Formula	System	Theory	Remark	Result
gaseous GaMe2(OPh)⁻	doublet, anion of: dimethyl(phenoxo)gallium	ωB97X-D3(BJ)	-	distance from central Ga to ligand C 2.018 Å; d(Ga–O) 1.948 Å; carbon–gallium–carbon angle 114 deg; narrowest C–Ga–O angle 100 deg; maximum C–Ga–O valence angle 105 deg
gaseous GaMe2(GeH3)⁺	doublet, cation of: (germyl)dimethylgallium	ωB97X-D3(BJ)	-	distance from central Ga to ligand C 1.929 Å; d(Ga–Ge) 2.757 Å; carbon–gallium–carbon angle 155 deg; narrowest C–Ga–Ge angle 102 deg; maximum C–Ga–Ge valence angle 103 deg
gaseous GaMe(dmae)⁺	singlet, cation of: (2-dimethylaminoethoxo)(methyl)gallium	ωB97X-D3(BJ)	-	distance from central Ga to ligand C 1.917 Å; d(Ga–O) 1.763 Å; d(Ga–N) 2.023 Å; C–Ga–N angle 125 deg; C–Ga–O angle 144 deg; N–Ga–O angle 91 deg
gaseous GaMe(NEt2)⁻	singlet, anion of: (diethylamido)(methyl)gallium	ωB97X-D3(BJ)	-	distance from central Ga to ligand C 2.096 Å; d(Ga–N) 1.955 Å; C–Ga–N angle 98 deg
ligand exchange between Ga(CH3)3 and SiH3N(CH3)2 to give Ga(N(CH3)2)(CH3)2 and SiH3CH3 in the gas phase	-	ωB97X-D3(BJ)	-	d(Ga-C) for the reacting bond of reactant 1 1.97 Å; Mayer bond order of the reacting Ga-C bond in the first reactant 1.03; Ga Hirshfeld charge (first reactant) 0.52 e; R_Si–N (reacting bond in reactant 2) 1.72 Å; MBO(Si–N) for the reacting bond in the second reactant 1.11; Si Hirshfeld charge (reactant 2) 0.34 e
gaseous GaMeF2⁻	doublet, anion of: difluoro(methyl)gallium	ωB97X-D3(BJ)	-	d(Ga–C) 2.025 Å; distance from central Ga to ligand F 1.846 Å; C–Ga–F angle 108 deg; fluorine–gallium–fluorine angle 104 deg
gaseous GaEt3(NH3)	-	PBE0-D3(BJ)	-	Ga-L bond length (L bound through C) 1.991 Å; Ga-L bond length (L bound through N) 2.194 Å; IAO atomic charge at the Ga centre 0.78 e; central-atom Ga charge from Bader charge analysis 1.34 e
gaseous GaMe3(SMe2)	name: (dimethyl sulfide)trimethylgallium	ωB97X-D3(BJ)	-	distance from central Ga to ligand C 1.987 Å; d(Ga–S) 2.527 Å; smallest C–Ga–C bond angle 117 deg; widest C–Ga–C angle 119 deg; narrowest C–Ga–S angle 97 deg; maximum C–Ga–S valence angle 100 deg
gaseous GaMeBr⁺	singlet, cation of: bromo(methyl)gallium	ωB97X-D3(BJ)	-	d(Ga–C) 1.909 Å; d(Ga–Br) 2.166 Å; Br–Ga–C angle 180 deg
gaseous GaMeCl⁺	singlet, cation of: chloro(methyl)gallium	ωB97X-D3(BJ)	-	d(Ga–C) 1.906 Å; d(Ga–Cl) 2.032 Å; C–Ga–Cl angle 180 deg
gaseous GaMe2(NiPr2)	-	PBE0-D3(BJ)	-	Ga-L bond length (L bound through C) 1.961 Å; Ga-L bond length (L bound through N) 1.829 Å; IAO atomic charge at the Ga centre 0.86 e; central-atom Ga charge from Bader charge analysis 1.40 e
gaseous GaEt2	-	PBE0-D3(BJ)	-	Ga-L bond length (L bound through C) 2.000 Å; IAO atomic charge at the Ga centre 0.54 e; central-atom Ga charge from Bader charge analysis 0.78 e
the gas-phase ligand exchange GaF3 + Al(C2H5)3 → Ga(C2H5)F2 + Al(C2H5)2F	-	ωB97X-D3(BJ)	-	r_Ga–C (new bond in product 1) 1.94 Å; Mayer bond order (MBO) of the newly formed Ga–C bond in the first product 1.06; Hirshfeld charge q(Ga) in the first product 0.67 e; d(Al–F) of the new bond in the second product 1.67 Å; Al–F Mayer bond order in the second product (new bond) 1.06; Hirshfeld charge on Al in the second product 0.63 e
gaseous GaMe2(SMe)	-	PBE0-D3(BJ)	-	Ga-L bond length (L bound through C) 1.952 Å; Ga-L bond length (L bound through S) 2.198 Å; IAO atomic charge at the Ga centre 0.78 e; central-atom Ga charge from Bader charge analysis 1.28 e
an intermediate of the gas-phase ligand exchange Ga(C2H5)3 + BH3 → GaH(C2H5)2 + BH2CH2CH3	singlet, with both the old and the new bonds	ωB97X-D3(BJ)	-	length of the Ga–C bond that is cleaved in the reaction 2.31 Å; MBO(Ga–C) for the bond broken during the reaction 0.30; length of the B–H bond that is cleaved in the reaction 1.30 Å; MBO(B–H) for the bond broken during the reaction 0.48; r_Ga–H (bond formed during the reaction) 1.74 Å; Mayer bond order (MBO) of the Ga–H bond created during the reaction 0.46
gaseous GaMe(OMe)2	-	PBE0-D3(BJ)	-	Ga-L bond length (L bound through C) 1.933 Å; closest Ga-O separation between the central atom and its ligands 1.768 Å; max. Ga-O bond length (central atom to ligand) 1.781 Å; IAO atomic charge at the Ga centre 1.14 e; central-atom Ga charge from Bader charge analysis 1.65 e
gaseous GaMe2(OH2)⁺	singlet, cation of: aquadimethylgallium	ωB97X-D3(BJ)	-	distance from central Ga to ligand C 1.920 Å; d(Ga–O) 2.066 Å; carbon–gallium–carbon angle 157 deg; C–Ga–O angle 101 deg
gaseous GaEt3	-	PBE0-D3(BJ)	-	Ga-L bond length (L bound through C) 1.974 Å; IAO atomic charge at the Ga centre 0.88 e; central-atom Ga charge from Bader charge analysis 1.28 e
gaseous GaMe2(NiPr2)⁻	doublet, anion of: (diisopropylamido)dimethylgallium	ωB97X-D3(BJ)	the ion is at best metastable	distance from central Ga to ligand C 2.034 Å; d(Ga–N) 1.943 Å; carbon–gallium–carbon angle 110 deg; narrowest C–Ga–N angle 106 deg; maximum C–Ga–N valence angle 111 deg
gaseous GaMe2(OPh)	name: dimethyl(phenoxo)gallium	ωB97X-D3(BJ)	-	distance from central Ga to ligand C 1.950 Å; d(Ga–O) 1.819 Å; carbon–gallium–carbon angle 134 deg; narrowest C–Ga–O angle 111 deg; maximum C–Ga–O valence angle 116 deg
gaseous GaMeCl	name: chloro(methyl)gallium	ωB97X-D3(BJ)	-	d(Ga–C) 1.995 Å; d(Ga–Cl) 2.177 Å; C–Ga–Cl angle 114 deg
gaseous [GaMe2(OAc)]2	-	PBE0-D3(BJ)	-	Ga-L bond length (L bound through C) 1.954 Å; Ga-L bond length (L bound through O) 1.970 Å; IAO atomic charge at the Ga centre 1.00 e; central-atom Ga charge from Bader charge analysis 1.57 e; separation of the two central atoms 4.315 Å
gas-phase ligand exchange between Ga(CH3)3 and Al(C2H5)3 to form Ga(C2H5)(CH3)2 and Al(C2H5)2(CH3)	-	ωB97X-D3(BJ)	-	d(Ga-C) for the reacting bond of reactant 1 1.97 Å; Mayer bond order of the reacting Ga-C bond in the first reactant 1.03; Ga Hirshfeld charge (first reactant) 0.52 e; R_Al–C (reacting bond in reactant 2) 1.96 Å; MBO(Al–C) for the reacting bond in the second reactant 1.03; Al Hirshfeld charge (reactant 2) 0.57 e
gaseous GaMe2(hfac)	hfac: hexafluoroacetylacetonato	PBE0-D3(BJ)	-	Ga-L bond length (L bound through C) 1.941 Å; Ga-L bond length (L bound through O) 1.995 Å; IAO atomic charge at the Ga centre 1.02 e; central-atom Ga charge from Bader charge analysis 1.54 e
gaseous Ga(vinyl)2⁺	singlet, cation of: divinylgallium	ωB97X-D3(BJ)	-	distance from central Ga to ligand C 1.887 Å; carbon–gallium–carbon angle 179 deg
gaseous GaMe(OH)2	name: dihydroxo(methyl)gallium	ωB97X-D3(BJ)	-	d(Ga–C) 1.946 Å; center-to-ligand d_min(Ga–O) 1.784 Å; largest Ga–O separation between centre and ligand 1.794 Å; narrowest C–Ga–O angle 122 deg; maximum C–Ga–O valence angle 127 deg; oxygen–gallium–oxygen angle 111 deg
gaseous GaMe2(NH2)	-	PBE0-D3(BJ)	-	Ga-L bond length (L bound through C) 1.954 Å; Ga-L bond length (L bound through N) 1.816 Å; IAO atomic charge at the Ga centre 0.95 e; central-atom Ga charge from Bader charge analysis 1.42 e
gaseous GaMe2(iPr-amd)	iPr-amd: N,N'-diisopropylacetamidinato	PBE0-D3(BJ)	-	Ga-L bond length (L bound through C) 1.963 Å; closest Ga-N separation between the central atom and its ligands 2.019 Å; max. Ga-N bond length (central atom to ligand) 2.022 Å; IAO atomic charge at the Ga centre 0.88 e; central-atom Ga charge from Bader charge analysis 1.48 e